First-principles data

Task: estimate the optB88-vdW result for a neutral Rb monovacancy in RbO8 [#12] (36 atoms/cell) (remark: doubtful: the average over energy may be far from the value at the Fermi level itself, and can even change the other way).
Answer: average DOS within approximately ±0.4 eV of the Fermi level 0.329 states/eV per atom

Q: What does hybrid DFT (HSE06) give for a neutral Ti-on-Sc antisite defect in ScTi2Ir9 [#123] (48 atoms/cell)?
A: The average DOS within approximately ±0.4 eV of the Fermi level is 0.641 states/eV per atom.

Task: estimate the HSE12s result for ZrFeCo4 [#216].
Answer: average DOS within approximately ±0.4 eV of the Fermi level 0.444 states/eV per atom, spin polarization near the Fermi level -16.80 % and largest local spin magnetic moment μ_spin 3.503 μ_B

Task: estimate the r2SCAN-L result for RuAg2Zn5 [#12] (remark: doubtful).
Answer: average DOS within approximately ±0.4 eV of the Fermi level 0.364 states/eV per atom

Q: What does DFT (r2SCAN) give for vanadium on the Pt site in FePt2Ni [#123] (on 1 of 16 sublattice sites) (remark: doubtful)?
A: The average DOS within approximately ±0.4 eV of the Fermi level is 0.630 states/eV per atom, the spin polarization near the Fermi level is -54.11 %, the total spin magnetic moment of the cell is 36.96 μ_B and the largest local spin magnetic moment μ_spin is 3.478 μ_B.

Q: What does optB88-vdW give for Ta2VRh [#131]?
A: The average DOS within approximately ±0.4 eV of the Fermi level is 0.916 states/eV per atom.

Q: What does optB88-vdW give for a neutral Si monovacancy (next to 3 C) in Si4C3Ge [#31] (32 atoms/cell)?
A: The average DOS within approximately ±0.4 eV of the Fermi level is 0.112 states/eV per atom.

Task: estimate the optB88-vdW result for Pt5Ni3Cu8 [#12].
Answer: average DOS within approximately ±0.4 eV of the Fermi level 0.767 states/eV per atom